formula & space group & system & theory & lowest optical phonon frequency at Γ (imaginary shown as negative) [cm-1] \\
\hline
AuGa & P63/mmc & on the lattice of AuSn & HSE06 & -38.52 \\
SnHgSe$_{2}$ & P4/mmm & - & rVV10 & 22.00 \\